Simulation summary

clean Si(001)-(2×1) capped with a single atomic layer of As, neutral Te atom on Si's site, in-plane supercell area 2.36 nm²; r2SCAN+rVV10 (remark: this method missed its lab check; includes a rearrangement of the surface); E_seg(9→3), site below a dimer row, negative = favourable -0.03 eV; segregation energy from the ninth to the fourth atomic layer (between the dimer rows), negative if favourable -0.23 eV